First-principles data

ZnSe (zinc selenide), Al_Zn-N_Se pair, charge 0, atom: Zn with 1 N at 2.02 Å and 3 Se at 2.53 to 2.55 Å, 2.0 Å from the defect
functional: r2SCAN meta-GGA
ground-state Bader charge of Zn: 0.92 e
change in Zn Bader charge relative to the perfect crystal: 0.11 e